When TiV3SSe7 (Pm) (keeping the TiMo3SSe7 lattice) is calculated with rev-vdW-DF2, the DOS within ~0.4 eV of E_F is 0.526 states/eV per atom, the degree of spin polarisation around E_F is 12.65 % and the largest single-site spin moment (m_max) is 0.889 μ_B.
When the niobium titanium platinum sulfide NbTiPt2S8 (C2/m) is calculated with HSE12, the DOS within ~0.4 eV of E_F is 0.186 states/eV per atom.
When the lanthanum gold oxide LaAu7O12 (Im-3) is calculated with HSE06 hybrid DFT, the DOS within ~0.4 eV of E_F is 0.192 states/eV per atom.
When TiW2 intermetallic (P63/mmc) is calculated with r2SCAN meta-GGA, the DOS within ~0.4 eV of E_F is 0.524 states/eV per atom, the polycrystalline shear modulus in the Voigt-Reuss-Hill approximation is 84.96 GPa, the modulus of elasticity (Hill average) is 226.5 GPa, the C11 is 367.8 GPa, the C12 is 160.8 GPa and the C13 is 156.8 GPa.